hexagonal Y$_{3}$MnAl$_{3}$Ge$_{2}$ (10$\bar{1}$0) surface [P$\bar{6}$2m], slab thickness = 11.9 Å | DFT-PBEsol (remark: not the ground state) | DOS near E$_{F}$ (about ±0.2 eV) 0.646 states/eV per atom | spin polarization near the Fermi level -44.71 % | max. atomic spin moment m$_{s}$ 2.361 μ_B
Sc$_{2}$Pt$_{2}$Ga, slab cut parallel to the (100) plane, roughly 8 angstroms thick, using the ordered phase's crystallographic axes, outermost gallium atoms replaced by aluminum | DFT (r2SCAN) | DOS near E$_{F}$ (about ±0.2 eV) 0.677 states/eV per atom
orthorhombic ScZnSn (010) surface [Pnma], slab thickness = 8.6 Å | hybrid DFT (HSE06) | DOS near E$_{F}$ (about ±0.2 eV) 0.438 states/eV per atom
Mg4Au3Ga [P4/mmm], (110) surface, 6.9 Å film | DFT (r2SCAN) (remark: doubtful) | DOS near E$_{F}$ (about ±0.2 eV) 0.336 states/eV per atom
monoclinic CoCu$_{3}$Sn$_{6}$ (001) surface [P2$_{1}$/c], slab thickness = 18.2 Å | DFT (r2SCAN) | DOS near E$_{F}$ (about ±0.2 eV) 0.441 states/eV per atom
trigonal CrMo$_{3}$C$_{2}$N$_{2}$ [P3m1] | DFT (LDA) | DOS near E$_{F}$ (about ±0.2 eV) 0.373 states/eV per atom
YCoAl$_{2}$, slab cut parallel to the (001) plane, ca. 14 Å thick, outermost aluminum exchanged for gallium | DFT-PBEsol | DOS near E$_{F}$ (about ±0.2 eV) 0.660 states/eV per atom
hexagonal Sc$_{3}$IrRh$_{2}$Sn$_{3}$ [P$\bar{6}$2m] | TM | DOS near E$_{F}$ (about ±0.2 eV) 0.665 states/eV per atom